Calculated properties

Calculations on C10H18 in P21/c, #14 with r2SCAN+rVV10 yield an average volume of carbon atoms by Bader partitioning of 10.1 Å3 and an average volume of hydrogen atoms by Bader partitioning of 6.8 Å3.
With r2SCAN, we obtain for Ag2 Li1 O4 P1 in I-4, #82 an average volume of lithium atoms by Bader partitioning of 2.9 Å3, an average volume of silver atoms by Bader partitioning of 18.6 Å3, an average volume of phosphorus atoms by Bader partitioning of 2.8 Å3 and an average volume of oxygen atoms by Bader partitioning of 13.8 Å3.
Calculations on Ir6 Ni1 Rh5 in Immm, #71 with r2SCAN yield an average volume of nickel atoms by Bader partitioning of 9.8 Å3, an average volume of rhodium atoms by Bader partitioning of 13.0 Å3 and an average volume of iridium atoms by Bader partitioning of 15.0 Å3.
With r2SCAN+U, we obtain for CoMnAlO4 in P4122 an average volume of cobalt atoms by Bader partitioning of 7.5 Å3, an average volume of manganese atoms by Bader partitioning of 11.2 Å3, an average volume of aluminum atoms by Bader partitioning of 3.2 Å3 and an average volume of oxygen atoms by Bader partitioning of 11.7 Å3.
With r2SCAN+rVV10, we obtain for C1 Cl18 Cs2 Lu7 in R-3, #148 an average volume of cesium atoms by Bader partitioning of 36.4 Å3, an average volume of lutetium atoms by Bader partitioning of 13.4 Å3, an average volume of carbon atoms by Bader partitioning of 19.9 Å3 and an average volume of chlorine atoms by Bader partitioning of 30.0 Å3.
Calculations on La3 Si3 Zn1 in Imm2, #44 with r2SCAN yield an average volume of lanthanum atoms by Bader partitioning of 25.1 Å3, an average volume of zinc atoms by Bader partitioning of 19.1 Å3 and an average volume of silicon atoms by Bader partitioning of 25.8 Å3.
With r2SCAN, we obtain for B1 Ni6 Sc2 in R-3m, #166 an average volume of scandium atoms by Bader partitioning of 9.6 Å3, an average volume of nickel atoms by Bader partitioning of 13.2 Å3 and an average volume of boron atoms by Bader partitioning of 7.7 Å3.
With r2SCAN+rVV10, we obtain for C12H24N2O2 in P21/c, #14 an average volume of carbon atoms by Bader partitioning of 7.6 Å3, an average volume of hydrogen atoms by Bader partitioning of 6.1 Å3, an average volume of oxygen atoms by Bader partitioning of 16.1 Å3 and an average volume of nitrogen atoms by Bader partitioning of 11.2 Å3.